Computed values

## HfZrTi6O16 (P1)
DFT-PBE results
energy of mixing from HfTi3O8 and ZrTi3O8 in the Cm structure: 0.215 meV/atom